Computed values

monoclinic ordered Ga0.5Al0.5As (Cm, no. 8), +2% biaxial strain parallel to (001) by DFT (r2SCAN) -> lattice parameter a 15.19 Å, b 4.080 Å, lattice parameter c 9.432 Å, theoretical density 4.374 g cm⁻³, mean nearest-neighbour distance 2.463 Å, d_min(Al–first shell) 2.457 Å
tetragonal CrReSr4O8 (P4/mmm, no. 123) by PBE+U -> lattice parameter a 3.885 Å, lattice parameter c 13.09 Å